First-principles data

Crystal & System & Method & Remark & Result \\
\hline
O-site C near the a-HfO₂/a-InGa₃Zn₂O₈ interface & at a depth of 6.8 Å in amorphous InGa₃Zn₂O₈ from interface 2 & TASK & one site in one model; one charge is only metastable; the glass itself may hold the carrier; includes a wider rearrangement of the stack; an unsure charge correction; its depth differs with its charge; the same calculation in HSE06 missed its lab check & transition level above valence band of amorphous InGa3Zn2O8 (+4/+3) 3.08 eV \\
interstitial O atom in the vicinity of the a-Al₂O₃/a-InGa₃Zn₂O₈ interface & 2.2 Å from interface 1 inside amorphous InGa₃Zn₂O₈, coordinated by 1 Al + 1 In + 1 Zn in the +2 charge state and by 2 Al + 1 Ga + 1 Zn in the -2 state & HISS & one site in one model; includes a wider rearrangement of the stack; the defect moves or rebonds away from this site; not converged with the cell's size; its depth differs with its charge; the same calculation in HSE06 missed its lab check & transition level above valence band of amorphous InGa3Zn2O8 (0/-2) 2.80 eV \\